Calculated properties

- MgAg2SiS4 (space group I-42m): vdW-DF2 CBM effective mass 0.21 m_0
- CdRh2O4 (space group Fd-3m), on the lattice of ZnRh2O4: hybrid DFT (HSE06) theoretical band gap Eg 2.94 eV